Simulation summary

Formula & Space group & System & Theory & Remark & Result \\
\hline
GeSi4C2 & R3m & +1.5% biaxial strain in the (0001) plane & DFT-r2SCAN & - & N(E) within ~0.4 eV of EF 0.141 states/eV per atom; average of the two in-plane principal stresses (tension taken as positive) 2.935 GPa \\
Ag2As4Cd2LaSc & No. 156 & same cell size and shape as LaScAg2Cd2P4 & DFT-PBEsol & doubtful: the gap is so narrow that the bands may be inverted & harmonic mean of the directional hole effective masses 0.115 m_0 \\
Ag2NiW3 & No. 123 & - & PET-OMat-S (machine-learned potential) & - & formation energy 0.49 eV per atom \\
AlCoFeGaNi2Ti2 & No. 25 & - & DFT-PBEsol & - & volume 12.1 A^3/atom \\